DFT results

According to MACE-MPA-0+D3(BJ) (machine-learned potential), In4Ga2Te3Se3 (P3m1) (pressure: 2 GPa) has a mean atomic volume of 28.7 Å3/atom.

At the LDA (VWN) level, α-SnSe (Pnma) (shear strain of +3.6% between the [100] and [010] directions) shows a hole effective mass (harmonic mean over directions) of 0.297 m_0. When unstrained SnSe (orthorhombic, distorted NaCl, Pnma) is measured, the hole mass is 0.15 m_e.

At the r2SCAN level, Ti3Ga5 (Pmmm) shows an average DOS within approximately ±0.2 eV of the Fermi level of 0.481 states/eV per atom.

At the HSE06+D3 level, AuCl3 (P2_1/c) (biaxially strained by -1% in the (001) plane) shows a first-shell Au bond distance (max.) of 2.345 Å.